DFT results

As measured, In4Te3 (In4Se3 type, orthorhombic, Pnnm) has a band gap of 0.48 eV (direct). In4Te3 [R-3m] was studied in GGA-PBEsol, where its computed bandgap equals 0.00 eV.

monoclinic TaTiMo2Si4 [Pm] was studied in GGA-PBEsol, where its density of states within about 0.2 eV of the Fermi energy equals 0.505 states/eV per atom, its Hill-averaged shear modulus GH equals 109.4 GPa, its Young's modulus E in the Hill approximation equals 278.4 GPa, its isotropic Poisson ratio (VRH) equals 0.272, its longitudinal wave velocity of the polycrystalline aggregate equals 6.731 km s⁻¹ and its transverse elastic wave velocity in the polycrystal equals 3.764 km s⁻¹.

Within HSE, monoclinic K2InI5 [C2] is found to have a density of 3.332 g/cm3, an avg. NN distance rNN of 3.027 Å, a lattice parameter a of 15.30 Å, a b-axis lattice constant of 7.291 Å, a unit cell dimension c of 8.990 Å and a conventional-cell β of 124.7 deg.

Within r²SCAN, tetragonal NbPt [P4/nmm] is found to have a density of 14.45 g/cm3, an avg. NN distance rNN of 2.811 Å, a lattice parameter a of 2.811 Å, a unit cell dimension c of 8.378 Å and a mean Nb-site bond distance (CN = 12) of 2.886 Å.

Within PET-MAD-S 1.6 (machine-learned potential), tetragonal HfSnGe2O8 [I-4] (remark: without LO-TO splitting) is found to have a maximum zone-center phonon frequency (no LO-TO splitting) of 794 cm^-1.

Ir2Si [Fm-3m] was studied in MACE-MPA-0 (machine-learned potential), where its bulk modulus equals 227 GPa.

tetragonal ordered MgSe0.5Te0.5 [P4/mmm] was studied in MACE-MPA-0 (machine-learned potential) (remark: without LO-TO splitting), where its maximum zone-center phonon frequency (no LO-TO splitting) equals 215 cm^-1.

tetragonal Sr2AlBiO6 [I4/m] was studied in HSE, where its ΔHf equals -2.32 eV atom⁻¹.

hexagonal LaAuSn [P6_3mc] (+2% biaxial strain in the (0001) plane, other dimensions held) was studied in GGA-PBEsol, where its lowest optical phonon frequency at Γ (imaginary shown as negative) equals 53.73 cm^-1.

Within HSE, AuGeAs2 [C2/m] (+3% biaxial strain in the (100) plane, other dimensions held) is found to have a density of states within about 0.2 eV of the Fermi energy of 0.251 states/eV per atom, an average electron speed at the Fermi level of 10.13 10⁵ m/s, a total energy per atom referenced to zero strain of 16.94 meV per atom and a direction-averaged in-plane stress σip (positive for tension) of 4.187 GPa.

Within r²SCAN, Mg3N2 [P63/mmc] (+1% biaxial strain in the (0001) plane) is found to have a lowest optical phonon frequency at Γ (imaginary shown as negative) of 145.3 cm^-1, an orientation-averaged phonon thermal conductivity at 300 K of 10.59 W m-1 K-1, a lattice contribution to the thermal conductivity normal to the c axis at 300 K of 8.723 W m-1 K-1 and a Tr(κL)/3 at 300 K with zero isotopic mass variance of 10.78 W m-1 K-1.

tetragonal ordered LiCl0.5I0.5 [I-42d] (+3% biaxial strain in the (001) plane) was studied in r²SCAN, where its lowest optical phonon frequency at Γ (imaginary shown as negative) equals 63.23 cm^-1, its mean electronic dielectric constant ε∞ equals 2.790, its static refractive index n(0) averaged over directions equals 1.670 and its linear birefringence (e-ray index minus o-ray index) equals 0.002.